When Pt(CH₃)₂(cod) + GeH₄ → PtH(GeH₃)(CH₃)₂(cod) (gas phase, oxidative addition) (cod: 1,5-cyclooctadiene) is calculated with ωB97X-D3(BJ), the activation entropy at 298 K and 1 bar (from separated reactants, singlet path) is -167.7 J/(mol K) and the zero-point contribution to the activation enthalpy (from separated reactants, singlet path) is 9.7 kJ/mol.

We ran ωB97X-D3(BJ) on the gas-phase formation of SnHCl and SiHCl₃ from SnCl₂ and SiH₂Cl₂ via ligand exchange and found that its activation entropy at 298 K and 1 bar (from separated reactants, singlet path) is -167.7 J/(mol K) and its zero-point contribution to the activation enthalpy (from separated reactants, singlet path) is 3.6 kJ/mol.

We ran ωB97X-D3(BJ) on the gas-phase abstraction MoCp2Cl2 + CH3 → MoCp2Cl + CH3Cl and found that its activation entropy at 298 K and 1 bar (from separated reactants, doublet path) is -136.1 J/(mol K) and its zero-point contribution to the activation enthalpy (from separated reactants, doublet path) is 8.8 kJ/mol.

We ran ωB97X-D3(BJ) on the gas-phase reaction MoO₂(OH)Br + H₂O → MoO₂(OH)₂ + HBr and found that its activation entropy at 298 K and 1 bar (from separated reactants, singlet path) is -152.2 J/(mol K) and its zero-point contribution to the activation enthalpy (from separated reactants, singlet path) is -6.2 kJ/mol.

We ran ωB97X-D3(BJ) on the gas-phase protolysis TiCpCl3 + N2H4 → Ti(NH2NH)Cl3 + CpH and found that its activation entropy at 298 K and 1 bar (from separated reactants, singlet path) is -190.7 J/(mol K) and its zero-point contribution to the activation enthalpy (from separated reactants, singlet path) is -10.6 kJ/mol.

We ran ωB97X-D3(BJ) on the gas-phase reaction WCl5 + Si(NH2)(OSiH3)3 → W(NHSi(OSiH3)3)Cl4 + HCl (second reactant: a molecular model of an amino group on oxide; surface modeled: silicon oxynitride) and found that its activation entropy at 298 K and 1 bar (from separated reactants, doublet path) is -213.7 J/(mol K) and its zero-point contribution to the activation enthalpy (from separated reactants, doublet path) is -6.3 kJ/mol.

We ran ωB97X-D3(BJ) on the gas-phase ligand exchange WBr5 + GeH4 → WHBr4 + GeH3Br and found that its activation entropy at 298 K and 1 bar (from separated reactants, doublet path) is -154.5 J/(mol K) and its zero-point contribution to the activation enthalpy (from separated reactants, doublet path) is 6.9 kJ/mol.

We ran ωB97X-D3(BJ) on the gas-phase allyl/chloride exchange between (C5H5)Ni(C3H5) and BCl₃, forming (C5H5)NiCl and BCl₂CH₂CHCH₂ and found that its activation entropy at 298 K and 1 bar (from separated reactants, triplet path) is -147.7 J/(mol K) and its zero-point contribution to the activation enthalpy (from separated reactants, triplet path) is -3.3 kJ/mol.